Simulation summary

crystal, space group, case, theory, remark, substitutional energy [eV]
Pt2Ge, I4/mmm, "Bi substituting for Ge, 1 in 8", MACE-MPA-0 (machine-learned potential), -, 1.61
MgAg2TeSe4, Imma, "Mg-site In, substitution level 1/4", SevenNet-l3i5 (machine-learned potential), -, 1.09
Ti2Rh2CoCuAl2, P-4m2, "Co-site Ir, substitution level 1/4", DFT-PBEsol, -, -0.83
RhNiP, P4/nmm, "Ni-site Au, substitution level 1/8", DFT-PBEsol, -, 2.97
Sr3MgO, Pm-3m, "O-site F, substitution level 1/8", DFT-HSE06, doubtful: it includes the strain energy of another functional's geometry, -0.34
SrTa4O11, P6322, "Ta-site Hf (site 2 of 2), substitution level 1/8", DFT (LDA), doubtful: it includes the strain energy of another functional's geometry, 0.96
Mg4Cd4Se5Te3, Pm, "Mg-site Na (site 2 of 4), substitution level 1/8", DFT-PBEsol, -, 1.41
Cd3SbClI2, Pm, "Te substituting for I (2-fold site), 1 in 8", DFT-PBEsol, doubtful, 1.49
TiPdSi, Pnma, "Bi substituting for Ti, 1 in 8", PET-OMat-S (machine-learned potential), -, 3.60
Ge2SiC, Pm, "Si-site Ga (next to 3 C), substitution level 1/6", DFT-r2SCAN, -, -0.19
RhCo2Ni3Al6, Amm2, "Co-site Ga (site 2 of 2), substitution level 1/4", DFT-PBEsol, -, 1.81
Ni5Al3, Cmmm, "Ni-site Zn (next to 4 Al and 8 Ni), substitution level 1/20", optB86b-vdW, doubtful: it includes the strain energy of another functional's geometry, 0.41